First-principles data

Q: What does r2SCAN shifted to the HSE06 gap give for PbBeGeO4 (Cm)?
A: The direct absorption edge (α = 1 μm⁻¹) is 5.23 eV, the calculated onset–gap separation (E_onset − E_gap) is 0.07 eV, the direct absorption edge (α = 10 μm⁻¹) is 5.48 eV, the direct-transition absorption coefficient α(589 nm) is 0.00 per μm and the limiting efficiency of a 0.5-micrometre-thick solar cell based on the direct absorption spectrum is 0.0 %.